Simulation summary

| Crystal | System | Functional | Remark | Adsorbate-induced shift in the spin moment of the FM slab [μB per molecule] |
|---|---|---|---|---|
| pristine Ni(111) | ordered monolayer of the carboxylic acid C13H26O2 (R-COOH → RCOO* + ½ H2, R = dodecyl), 3.85 molecules per square nanometre, with 1 in the computational cell | optB88-vdW on rev-vdW-DF2 geometries | not checked against measurements; uncertain by about 0.2 μB | 0.1 |
| pristine Co(0001) | ordered monolayer of the sulfonic acid C10H5F17O3S (R-SO3H → RSO3* + ½ H2, R = 1H,1H,2H,2H-perfluorodecyl), 3.81 molecules per square nanometre, with 2 in the computational cell | optB88-vdW on rev-vdW-DF2 geometries | not checked against measurements; uncertain by about 0.2 μB | -0.1 |